Simulation summary

EuB6 in Pm-3m was studied in rVV10, where its isotropic shear modulus equals 108 GPa, its isotropic Young's modulus equals 263 GPa, its isotropic Poisson's ratio equals 0.220, its elastic constant C11 equals 438 GPa, its elastic constant C12 equals 15.9 GPa and its elastic constant C13 equals 15.9 GPa. As measured, it has a C11 of 415 GPa (single crystal, 200 K, ultrasonic) and a C12 of 42 GPa (single crystal, 200 K, ultrasonic).
CdSmCsSe₃ in Cmcm, no. 63 was studied in revTPSS, where its energy of formation equals -1.43 eV per atom.